First-principles data

1. Au3In2Sn in #12: PET-OMAD-S (machine-learned potential) lowest optical-branch frequency at the BZ center (negative for an imaginary mode) -27.81 cm⁻¹
2. CoCu in #25: PET-OMat-S (machine-learned potential) lowest optical-branch frequency at the BZ center (negative for an imaginary mode) 82.19 cm⁻¹
3. Al6PN5 in #157: DFT (PBEsol) lowest optical-branch frequency at the BZ center (negative for an imaginary mode) 195.8 cm⁻¹, average high-frequency dielectric constant 5.618, directionally averaged long-wavelength refractive index 2.370, birefringence (ne − no) 0.086
4. ordered Zr0.5Ti0.5S2 in #164, +3.6% shear deformation between [0001] and [1-100]: MACE-MPA-0+D3(BJ) (machine-learned potential) lowest optical-branch frequency at the BZ center (negative for an imaginary mode) 26.63 cm⁻¹
5. Fe2Co2Pt in #107: MACE-MPA-0 (machine-learned potential) (remark: doubtful: it relaxed to a cell whose proportions differ from the given one's by over 8%) lowest optical-branch frequency at the BZ center (negative for an imaginary mode) 105.0 cm⁻¹
6. NaGa4 in #139, under uniaxial strain of +1% in the [001] direction: AM05 lowest optical-branch frequency at the BZ center (negative for an imaginary mode) 56.12 cm⁻¹
7. SbBr3 in #12: PBE+D3(BJ) lowest optical-branch frequency at the BZ center (negative for an imaginary mode) 38.41 cm⁻¹
8. LiGaS2 in #164, biaxially strained by +3% in the (0001) plane, cell otherwise fixed: DFT (PBEsol) lowest optical-branch frequency at the BZ center (negative for an imaginary mode) 121.9 cm⁻¹, average high-frequency dielectric constant 7.480, directionally averaged long-wavelength refractive index 2.735
9. PdNi3Si4 in #6: DFT (PBEsol) lowest optical-branch frequency at the BZ center (negative for an imaginary mode) 134.1 cm⁻¹
10. wurtzite InN in P63mc: PET-OMat-S (machine-learned potential) lowest optical-branch frequency at the BZ center (negative for an imaginary mode) 87.73 cm⁻¹
11. SnGeSSe in R3m: r2SCAN meta-GGA lowest optical-branch frequency at the BZ center (negative for an imaginary mode) 57.29 cm⁻¹
12. monoclinic ZnWO4, +1.5% [100] uniaxial strain, lateral dimensions fixed: DFT (PBEsol) lowest optical-branch frequency at the BZ center (negative for an imaginary mode) 87.26 cm⁻¹, average high-frequency dielectric constant 5.413, directionally averaged long-wavelength refractive index 2.327 [experiment: unstrained ZnWO4 (P2/c): refractive index = 2.19 (single crystal, at 633 nm)]
13. Ti3InN4 in Pm-3m: SevenNet-l3i5 (machine-learned potential) lowest optical-branch frequency at the BZ center (negative for an imaginary mode) 135.4 cm⁻¹
14. ordered Zr0.5Ti0.5SeTe, sheet, both in-plane lattice constants changed by +0.75%: DFT (PBE) lowest optical-branch frequency at the BZ center (negative for an imaginary mode) 48.50 cm⁻¹
15. ordered CdS0.5Se0.5 in #187, (0001) plane strained biaxially by +2.4%: SevenNet-0 (machine-learned potential) lowest optical-branch frequency at the BZ center (negative for an imaginary mode) 39.85 cm⁻¹
16. cubic Laves phase ScAl2, biaxially strained by +4.5% in the (001) plane, cell otherwise fixed: DFT (PBEsol) lowest optical-branch frequency at the BZ center (negative for an imaginary mode) 133.7 cm⁻¹